Computed values

a bilayer of WSiGeN4 (N-Ge-N-W-N-Si-N from the bottom) on MoSi2N4 with its upper layer shifted 5/12 of the cell's long diagonal from AbBcBbA AbBcBbA stacking, sites lettered from the bottom, anions in capitals, strained to a common lattice, AbBcBbA BcCaCcB is at 1/3 by r2SCAN+rVV10 (remark: not checked against measurements) => total energy relative to AbBcBbA BcCaCcB stacking 8.37 meV per unit cell, vdW gap d_vdW (atomic plane to atomic plane) 2.954 Å, electrostatic potential jump from the vacuum below to the vacuum above 643.0 mV
a bilayer of WSiGeN4 (N-Si-N-W-N-Ge-N from the bottom) on WSi2N4 midway between AbBcBbA BcCaCcB and AbBcBbA CaAbAaC stacking, sites lettered from the bottom, anions in capitals, strained to a common lattice by HSE06-D3(BJ) on r2SCAN+rVV10 geometries (remark: not checked against measurements; sensitive to the layer spacing, which this method didn't relax) => total energy relative to AbBcBbA BcCaCcB stacking 18.84 meV per unit cell